Simulation summary

## hexagonal Ta2AlC (P63/mmc, no. 194), vacancy-assisted Li migration, on the Al sublattice, in a pair with one Al vacancy
PBEsol on r2SCAN geometries results
remark: not checked against measurements; activation energies built on it missed their lab check
migration barrier within the (001) plane: 0.82 eV
E_saddle,max (solute hops) − E_min (solute–vacancy pair): 0.82 eV

## cubic NiAl (Pm-3m, no. 221), Ir at the Al position, chemical potentials bounded by the elemental phases or spontaneous vacancy formation, competing compounds not considered
RPBE on r2SCAN geometries results
remark: not checked against measurements
heat of solution of bulk iridium at the Ni-rich limit: 0.10 eV
heat of solution of bulk iridium at the Al-rich limit: 1.14 eV